Simulation summary

We ran DFT-r2SCAN on Fe$_{3}$ZnC in #166 and found that its energy of formation is 0.1 eV per atom.

When Gd$_{2}$UO$_{6}$ in #164 is calculated with DFT-HSE06, the volume is 13 Å³ per atom.

When the (120) surface of BaCr4S7 in P21/c is calculated with the study of adsorption in HSE06 (starting from r2SCAN's structures), the adsorption energy of H by HSE06 is -0.88 eV.

When AgVF6 in C2/m is calculated with r2SCANh, the computed band gap is 1.9 eV.

When AcAsS in #12 is calculated with DFT-r2SCAN, the density is 6.93 g/cm³, the energy above competing phases is -86 meV/atom and the cohesive energy is 5.02 eV/atom.

We ran DFT-HSE06 on BaTbMgFeO$_{5}$ in #99 (remark: 4f levels left out) and found that its computed band gap is 3.8 eV.

We ran r2SCANh on La8Ga16O35Te in Cm and found that its volume is 14 Å³ per atom.

We ran r2SCAN+rVV10 on CaMgTe2 in R-3m and found that its binding energy of a hydrogen-like donor is 34.9 meV, its orbital radius of a hydrogen-like donor is 13.4 Å and its static permittivity that screens a point charge is 14.9.

We ran DFT-r2SCAN on YPd2In in I4/mmm and found that its shear modulus is 33 GPa and its Young's modulus is 91 GPa.

When AgSr₃AsTe₂ in P6₃/mmc is calculated with r2SCAN+rVV10, the density is 5.31 g/cm³, the energy above competing phases is 10 meV/atom and the cohesive energy is 3.99 eV/atom.

When LiBa$_{2}$Mg$_{2}$Al$_{5}$N$_{8}$ in #2 is calculated with DFT-HSE06, the computed band gap with spin-orbit coupling is 3.58 eV, the density is 4.29 g/cm³ and the energy above competing phases is 6 meV/atom.

When BaAgAsS$_{3}$ in #14 is calculated with DFT-HSE06, the computed band gap is 2.8 eV.

When the (001) surface plane of CaHf$_{4}$N$_{6}$ in #10 is calculated with DFT-r2SCAN, the surface energy is 1.0 J/m².

We ran DFT-r2SCAN on Y$_{3}$Zr$_{3}$CoSn$_{2}$ in #189 and found that its volume is 25 Å³ per atom.

We ran DFT-r2SCAN on the (001) surface of TaPd2 in Immm and found that its work function is 4.8 eV.

When Sr3NiCu2 in Cmcm is calculated with DFT-r2SCAN, the energy of formation is -0.1 eV per atom.

When the (101) surface plane of ThRu$_{2}$Be$_{2}$ in #70 is calculated with DFT-r2SCAN, the surface energy is 1.6 J/m².

We ran HSE06+D3 on Bi$_{2}$Si$_{3}$S$_{9}$ in #176 and found that its net moment is 0.0 μB per atom.

We ran DFT-r2SCAN on Pd$_{7}$Tl in #123 and found that its bulk modulus is 166 GPa.

We ran DFT-r2SCAN on KTa4C2N4 in P21/m and found that its net moment is 0.0 μB per atom.

When gamma-MnS in #186 is calculated with DFT-r2SCAN, the computed band gap is 2.5 eV.

When Mg$_{12}$Zn$_{7}$Al$_{2}$ in #147 is calculated with DFT-r2SCAN, the net moment is 0.0 μB per atom.

We ran r2SCAN+rVV10 on the (100) surface of MgBeI4 in I222 and found that its surface energy is 0.1 J/m².

We ran DFT-r2SCAN on YInHfS4 in Cmcm and found that its energy of formation is -1.6 eV per atom.